Task: estimate the r2SCAN+rVV10 with HSE06 band edges result for Ti3Al(10-10) [P63/mmc]/MgI2(0001) [P-3m1] (remark: this method failed a lab check: a barrier's change between two metals on one substrate).
Answer: Schottky barrier to the conduction band 0.407 eV and Schottky barrier to the valence band 3.73 eV

Q: What does r2SCAN+rVV10 with HSE06 band edges give for WN(0001) [P-6m2]/Na2Te(111) [Fm-3m] (remark: this method failed a lab check: a barrier's change between two metals on one substrate)?
A: The Schottky barrier to the conduction band is 0.305 eV and the Schottky barrier to the valence band is 2.41 eV.

Task: estimate the r2SCAN+rVV10 with HSE06 band edges result for MoO2(100) [P42/mnm]/CaZrO3(001) [Pnma] (remark: this method failed a lab check: a barrier's change between two metals on one substrate).
Answer: Schottky barrier to the conduction band 2.59 eV and Schottky barrier to the valence band 3.04 eV

Q: What does r2SCAN+rVV10 with HSE06 band edges give for P63/mmc Cr2AlC(0001) on Fm-3m MgO(100) (remark: this method failed a lab check: a barrier's change between two metals on one substrate)?
A: The Schottky barrier to the conduction band is 2.42 eV and the Schottky barrier to the valence band is 4.27 eV.